Within r2SCAN, diffusion of interstitial As in Cu₂O (cuprite, 1- charge state) (remark: The lowest form's or the saddle's largest moves, in the smaller cell and then in HSE06, add up to over 0.8 Å, so HSE06's value is less sure; this method missed its lab check) is found to have a 3D migration barrier of 0.75 eV.

A (001) slab of Cu₉O₂(PO₄)₄(OH)₂ (P-1, no. 2) (outermost layer O (out of CuO), subsurface CuO, P (out of OP), half a layer of O, half a layer of O, O (out of OP), H, Cu, Cu (out of CuO) and O) was studied in r2SCAN, where its surface energy σ equals 0.72 J/m².

The (011) surface of BaMnP2O7 (P21/c) (ending in Ba over O, Mn and O, from the bulk band edges) was studied in HSE06, where its VBM depth below vacuum equals 5.73 eV.

Within r2SCAN+U, the point defect Va(V)⁰ in VO₂(M1) (vanadium-rich environment) is found to have a change in total magnetic moment of -5 μ_B.